Calculated properties

compound & symmetry & method & result & experimental value \\
\hline
NaNbMoO6 & R3 & r²SCAN & density 4.43 g/cm³; energy above competing phases 50 meV/atom; cohesive energy 5.78 eV/atom & - \\
KPtTl & Pnma & r²SCAN & density 8.06 g/cm³; energy above competing phases 3 meV/atom; states at Fermi level 0.23 per eV per atom & - \\
CrVO4-type aluminium phosphate & - & r²SCAN & density 3.51 g/cm³; energy above competing phases 56 meV/atom; cohesive energy 5.85 eV/atom & AlPO4 (trigonal, P3121): density = 2.56 g/cm³ (single crystal, 298 K) \\
BaCdTi2O6 & Pmc21 & r²SCAN & density 5.96 g/cm³; energy above competing phases 71 meV/atom; cohesive energy 5.86 eV/atom & - \\
ScNbH4 & P4/mmm & r²SCAN & density 4.73 g/cm³; energy above competing phases 18 meV/atom; cohesive energy 3.81 eV/atom; states at Fermi level 0.33 per eV per atom & - \\
CaHo3Ni4B16 & I-4m2 & GGA-PBEsol & density 6.66 g/cm³; states at Fermi level 0.18 per eV per atom & - \\
La2YbRh2 & Cmmm & r²SCAN & density 8.19 g/cm³; energy above competing phases 68 meV/atom; cohesive energy 4.78 eV/atom; states at Fermi level 0.93 per eV per atom & - \\
O3-NaTiS2 & R-3m & r²SCAN & density 3.03 g/cm³; energy above competing phases -48 meV/atom; states at Fermi level 0.27 per eV per atom & - \\